Computed values

crystal & system & theory & remark & result \\
\hline
uncovered (110) face of tungsten & O atom (in C3NiO3; bonded to C, and to W of the surface; one of 2 alike) of the adsorbed product of the step Ni(CO)4 → Ni(CO)3* + CO*, coverage = 0.88/nm2 & RPBE ΔSCF on r2SCAN+rVV10 geometries & not checked against measurements; the product may have lower forms & ΔBE(O 1s) vs. O bonded to C in Ni(CO)$_4$(g) (adsorbate-free surface work function Φ added) -4.64 eV \\
amorphous mixed oxide of indium, gallium and zinc in the atomic proportions 3:1:1 & O atom (neighbours In at 2.11 Å (which has 5 O), In at 2.16 Å (5 O), In at 2.26 Å (5 O), In at 2.52 Å (6 O)), quenched sample no. 8, free of defects & LAK ΔSCF on r2SCAN geometries & not checked against measurements; a learned potential made the glass & O 1s core-level shift (CLS) from the mean O binding energy in the pristine film 0.00 eV \\
In-Ga-O in the amorphous phase (In:Ga at. ratio 1:2) & O atom (of a hydroxyl; neighbours Ga at 1.96 Å (which has 5 O), In at 2.18 Å (6 O), In at 2.60 Å (4 O); H at 0.979 Å; 0.98 Å from the defect) at interstitial H (charge -1; as a hydroxyl; nearest metals Ga at 2.5 Å, In at 2.7 Å, Ga at 3.1 Å, In at 3.2 Å and Ga at 3.2 Å) & r2SCAN ΔSCF & a learned potential made the glass; the structure isn't a minimum in HSE06; metals trap two of the electrons, and in HSE06 such forms are almost never as stable as charge +1; includes a lasting rearrangement of the glass; without the cell's charged background, about 0.2 eV higher per unit of positive charge & O 1s core-level shift (CLS) from the mean O binding energy in the pristine film 0.75 eV \\
1L MoS$_2$ covered by amorphous HfO$_2$ & O atom (bonded to 4 Hf at 2.06 to 2.44 Å; 4.2 Å from the defect's centre; 4.0 Å into the amorphous HfO2 from the other interface) at an O vacancy (charge +2; 6.1 Å into the amorphous HfO2 from the interface) in a stack & PBEsol ΔSCF on HSE06+D3(BJ) geometries & atoms' shifts narrowly missed their lab check; one small model of the interface; includes a wider rearrangement of the stack & O 1s chemical shift from the average binding energy in the bulk-like region of the amorphous HfO$_2$ in the absence of the defect 0.61 eV; O 1s ΔBE (initial-state part, ref. mean BE inside a-HfO$_2$ without the defect) 0.61 eV; final-state shift ΔE$_{FS}$(O 1s) vs. the mean line inside a-HfO$_2$ without the defect 0.00 eV \\
bare Ge(100), with buckled dimers (p(2×2)) & O atom (bonded to H and C; donating an H bond to O) of intact adsorbed hexafluoroacetylacetone (enol), coverage 0.78 per nm² & HSE06 ΔSCF on r2SCAN+rVV10 geometries & not checked against measurements & oxygen 1s core-level binding-energy shift relative to O bonded to H and C in gaseous Hhfac -3.18 eV \\
amorphous HfO$_2$ sandwiched between Ti$_3$AlC(001) electrodes & O atom (bonded to 3 Hf at 2.03 to 2.27 Å and 1 La at 2.28 Å; bonded to the added La; 3.4 Å into the amorphous HfO2 from the electrode's outer plane) at La on Hf's site (2.7 Å into the amorphous HfO2 from the electrode's outer plane) in a stack & r2SCAN ΔSCF & atoms' shifts narrowly missed their lab check; one small model of the interface; the stack's own moments are left out & O 1s CLS vs. the same atom with the defect absent -0.24 eV \\
bare m-ZrO$_2$($\bar{1}$11) surface & O atom (bonded to C, and to Zr of the surface; O-C 1.27 Å, O-surface Zr 2.22 Å) of intact adsorbed dicobalt hexacarbonyl tert-butylacetylene, coverage = 0.75/nm2 & HSE06 ΔSCF on r2SCAN+rVV10 geometries & not checked against measurements; at best metastable, as a reacted form is lower & core-level O 1s binding-energy shift (relative to O bonded to C in gaseous CCTBA) -3.30 eV \\
m-HfO$_2$(001) on a-SiO$_2$ & O atom (bonded to 3 Hf at 2.05 to 2.12 Å; 0.3 Å from the defect's centre; 3.1 Å into the monoclinic HfO2 from the interface) at an O vacancy (charge +2; 3.4 Å into the monoclinic HfO2 from the interface) in a stack & HSE06 ΔSCF & atoms' shifts narrowly missed their lab check; one small model of the interface; atoms move off their sites; the defect has rebonded away from its first site & O 1s CLS vs. the same atom with the defect absent 1.41 eV \\